First-principles data

compound, space group, functional, binding energy per atom relative to free atoms (SOC included) [eV per atom]
monoclinic CuZn2WO6, "P21/c, no. 14", r2SCAN meta-GGA, 4.81
C22H26F6N6O8PtS2, P-1, r²SCAN+rVV10, 4.66
orthorhombic K2PtP2, "Cmcm, no. 63", r²SCAN+rVV10, 3.52
orthorhombic K2PtO2, "Immm, no. 71", r2SCAN meta-GGA, 3.71